Calculated properties

Crystal	System	Theory	Remark	Result
one C atom on free-standing graphene with a Stone-Wales defect	-	RPBE-D3(0) on r2SCAN+rVV10 geometries	r2SCAN+rVV10 missed the one such barrier measured; bonds of the sheet break open; a trap on the path costs more to leave; only between two bound sites, not for getting free; leaving the opening costs more; changing places with one of the sheet's atoms may be far easier; partly strain, at r2SCAN+rVV10's lattice constant	through-sheet diffusion barrier measured from the landing position 0.49 eV
one H atom on free-standing graphene with a divacancy rebuilt as three pentagons and three heptagons	-	r2SCAN+rVV10	r2SCAN+rVV10 missed the one such barrier measured; bonds of the sheet break open	through-sheet diffusion barrier measured from the landing position 2.67 eV; ETS for permeation (relative to the free atom) 0.01 eV; energy at the through-sheet transition state with respect to half a H2 molecule 2.34 eV; TS energy for passing through the layer relative to the pristine-layer adatom 0.87 eV
one Br atom on free-standing monolayer h-BN with a six-atom pore (one ring) whose 6 edge atoms are each terminated by one H	-	rev-vdW-DF2 on r2SCAN+rVV10 geometries	r2SCAN+rVV10 missed the one such barrier measured; the atom probably desorbs more easily than it passes; partly strain, at r2SCAN+rVV10's lattice constant	through-sheet diffusion barrier measured from the landing position 1.22 eV
individual S atom on an unsupported graphene layer without defects	-	rev-vdW-DF2 on r2SCAN+rVV10 geometries	r2SCAN+rVV10 missed the one such barrier measured; bonds of the sheet break open; the atom probably desorbs more easily than it passes; partly strain, at r2SCAN+rVV10's lattice constant	through-sheet diffusion barrier measured from the landing position 9.20 eV
one Cl atom on suspended graphene containing a double vacancy with its 4 rim C atoms replaced by N	-	RPBE-D3(0) on r2SCAN+rVV10 geometries	r2SCAN+rVV10 missed the one such barrier measured; a lower site may be missing; the atom probably desorbs more easily than it passes; partly strain, at r2SCAN+rVV10's lattice constant	through-sheet diffusion barrier measured from the landing position 3.15 eV
Li adatom on freestanding pristine 1H-WSe2 monolayer, biaxially stretched by 6%	-	RPBE on r2SCAN+rVV10 geometries	not checked against measurements	through-plane migration barrier across the sheet from the landing site 2.25 eV
one cesium atom on free-standing monolayer 1H-WS2 with oxygen in place of one sulfur of the upper face	-	r2SCAN+rVV10	not checked against measurements	Ea for penetration of the sheet from above, from the landing site 14.66 eV; penetration barrier from below, relative to the landing site 14.15 eV
one Re atom on free-standing monolayer h-BN with a four-atom hole (one N and its three neighbours) whose 6 rim atoms each carry one H	-	rev-vdW-DF2 on r2SCAN+rVV10 geometries	not checked against measurements; a trap on the path costs more to leave; assumes that the spin changes freely	through-plane migration barrier across the sheet from the landing site 1.19 eV
one sulfur atom on suspended defect-free monolayer 1H-WSe2	-	r2SCAN+rVV10	r2SCAN+rVV10 missed the one such barrier measured; bonds of the sheet break open; the guest pulls one of the sheet's atoms from its place; a trap on the path costs more to leave; the atom probably desorbs more easily than it passes	through-sheet diffusion barrier measured from the landing position 4.03 eV
one Hf atom on a free-standing 1H-MoSe2 monolayer with an Se tetravacancy, two adjacent sites vacant in both the top and bottom faces	-	HSE06+rVV10 on r2SCAN+rVV10 geometries	not checked against measurements; leaving the opening costs more	through-plane migration barrier across the sheet from the landing site 1.25 eV
Ga adatom on free-standing 1L 1H-MoSe2 with one V_Mo point defect	-	r2SCAN+rVV10	not checked against measurements; the atom falls into the opening, which then holds it; leaving the opening costs more	through-plane migration barrier across the sheet from the landing site 0.00 eV
one Ga atom on a free-standing trigonal-prismatic (1H) WS2 monolayer missing two adjacent S atoms from its upper face	-	RPBE on r2SCAN+rVV10 geometries	not checked against measurements	Ea for penetration of the sheet from above, from the landing site 4.39 eV; penetration barrier from below, relative to the landing site 4.11 eV
lone H atom on freestanding monolayer h-BN hosting a 21.8° tilt boundary of 5–7 rings with homonuclear B–B bonds	relaxed defect not equivalent on both faces, the upper face chosen by convention	r2SCAN+rVV10	r2SCAN+rVV10 missed the one such barrier measured; the atom probably desorbs more easily than it passes	top-to-bottom penetration barrier from the landing site 1.66 eV; barrier to pass through the sheet from where it lands, from below 1.27 eV
one F atom on free-standing monolayer 1H-WSe2 with two Se vacancies, one in each face and as close as they can be	-	rev-vdW-DF2 on r2SCAN+rVV10 geometries	r2SCAN+rVV10 missed the one such barrier measured; bonds of the sheet break open; only between two bound sites, not for getting free; leaving the opening costs more; partly strain, at r2SCAN+rVV10's lattice constant	through-sheet diffusion barrier measured from the landing position 2.14 eV
one Y atom on a substrate-free 1H-MoTe2 single layer with an isolated Te vacancy in the upper atomic plane of Te	-	rev-vdW-DF2 on r2SCAN+rVV10 geometries	not checked against measurements; from below, a trap on the path costs more to leave; the highest hop lies on one face, not in the crossing	Ea for penetration of the sheet from above, from the landing site 3.73 eV; penetration barrier from below, relative to the landing site 0.25 eV
one iron atom on free-standing monolayer 1H-WS2 with oxygen in place of one sulfur of the upper face	-	rev-vdW-DF2 on r2SCAN+rVV10 geometries	not checked against measurements; the path crosses beside the opening; assumes that the spin changes freely	Ea for penetration of the sheet from above, from the landing site 1.94 eV; penetration barrier from below, relative to the landing site 2.42 eV
single Nb atom on freestanding monolayer 1H-WSe2 with one W and its six coordinating Se atoms removed	-	RPBE on r2SCAN+rVV10 geometries	not checked against measurements; the top is a crossing of two electronic states; the empty opening is metastable; leaving the opening costs more	through-plane migration barrier across the sheet from the landing site 0.67 eV
single Ti adatom on a free-standing pristine 1H-MoSe2 monolayer	-	rev-vdW-DF2 on r2SCAN+rVV10 geometries	not checked against measurements; the saddle is unconfirmed; a trap on the path costs more to leave; the highest hop lies on one face, not in the crossing; assumes that the spin changes freely	through-plane migration barrier across the sheet from the landing site 0.31 eV
single K atom on unsupported 1H-phase MoSe2 monolayer with a Mo vacancy and three of the Se atoms bonded to it also missing, cut from the upper face	-	rev-vdW-DF2 on r2SCAN+rVV10 geometries	not checked against measurements	Ea for penetration of the sheet from above, from the landing site 2.55 eV; penetration barrier from below, relative to the landing site 2.46 eV
single Cd atom on free-standing ML 1T-PtSe2 with a top-bottom Se vacancy pair at the shortest possible separation	-	RPBE on r2SCAN+rVV10 geometries	not checked against measurements; leaving the opening costs more	through-plane migration barrier across the sheet from the landing site 1.04 eV
single Pb atom on free-standing ML 1T-HfSe2 with a top-bottom Se vacancy pair at the shortest possible separation	-	RPBE on r2SCAN+rVV10 geometries	not checked against measurements; may not be converged; the empty opening is metastable; leaving the opening costs more	through-plane migration barrier across the sheet from the landing site 0.92 eV
single Nb atom on free-standing ML 1T-PtS2 with a top-bottom S vacancy pair at the shortest possible separation	-	rev-vdW-DF2 on r2SCAN+rVV10 geometries	not checked against measurements; may not be converged; the empty opening is metastable; a trap on the path costs more to leave	through-plane migration barrier across the sheet from the landing site 0.42 eV
one Cs atom on free-standing monolayer 1H-MoTe2 with one Te vacancy in the upper face	-	r2SCAN+rVV10	not checked against measurements	Ea for penetration of the sheet from above, from the landing site 5.07 eV; penetration barrier from below, relative to the landing site 4.53 eV
one Cs atom on unsupported 1T-PtSe2 monolayer with one missing Pt atom	-	r2SCAN+rVV10	not checked against measurements	Ea for penetration of the sheet from above, from the landing site 2.40 eV; penetration barrier from below, relative to the landing site 2.68 eV